Mn2CoAl in F-43m, +1.5% shear strain between [110] and [001]
functional: hybrid DFT (HSE06)
remark: doubtful: the run may have ended in a false, metastable or unconverged electronic or spin state
magnetization M: 2.1 μ_B/atom
experiment: unstrained Mn2CoAl (inverse Heusler, F-43m): saturation moment per atom 0.487 μB (arc-melted)

PbRuTeO$_6$ in P312, biaxial ε$_∥$ = -2%, (0001) plane
functional: LAK
magnetization M: 0.2 μ_B/atom

SrIrFeB$_2$ in I$\bar{4}$m2
functional: DFT (PBEsol)
magnetization M: 0.1 μ_B/atom

Cu$_2$MnSiSe$_4$ in I$\bar{4}$2m, at the lattice parameters of Cu$_2$CdSiSe$_4$
functional: PBEsol+U+SOC
magnetization M: 0.6 μ_B/atom